{"compound": "hexagonal Al2InGaO6", "space_group": "P-6m2", "method": "r²SCAN", "theoretical smallest direct gap [eV]": 2.675}
{"compound": "monoclinic Mg2ZnO3", "space_group": "C2/m", "system": "-2% biaxial strain parallel to (001)", "method": "PBE0@PBE", "theoretical smallest direct gap [eV]": 5.816}
{"compound": "Hf3TiO8", "space_group": "P-4m2", "method": "GLLB-SC", "theoretical smallest direct gap [eV]": 4.201}
{"compound": "orthorhombic W3MoSe6Te2", "space_group": "Pmm2", "system": "uniaxially strained by -2% along [001]", "method": "PBE+D3(BJ)", "theoretical smallest direct gap [eV]": 0.842}
{"compound": "Cu2ZnSnS4", "space_group": "I-42m", "system": "-1.6% uniaxial strain along [001]", "method": "r²SCAN", "theoretical smallest direct gap [eV]": 0.371}
{"compound": "4H-SiC", "system": "uniaxially strained by +1% along [0001]", "method": "HSE06@PBE", "theoretical smallest direct gap [eV]": 4.368, "measured": "unstrained SiC (cubic, F-43m): smallest direct gap = 6.0 eV (300 K)"}
{"compound": "trigonal PbAs2O6", "space_group": "P-31m", "system": "at the lattice parameters of HgAs2O6", "method": "HSE06@PBE", "theoretical smallest direct gap [eV]": 3.421}
{"compound": "AgNbCl6", "system": "nanosheet, at the lattice parameters of NaNbCl6", "method": "HSE06@PBE", "theoretical smallest direct gap [eV]": 3.225}
{"compound": "monoclinic ZrSnS4", "space_group": "Pc", "method": "HSE", "theoretical smallest direct gap [eV]": 1.244}
{"compound": "cubic Ba2Si", "space_group": "Fm-3m", "system": "-1.5% biaxial strain parallel to (001)", "method": "HSE", "theoretical smallest direct gap [eV]": 0.197}
{"compound": "orthorhombic GeHf2O6", "space_group": "C222", "system": "+0.5% biaxial strain parallel to (100)", "method": "WC", "theoretical smallest direct gap [eV]": 4.553}
{"compound": "Li8SnO6", "space_group": "R-3", "method": "PBE0@PBE", "theoretical smallest direct gap [eV]": 6.558}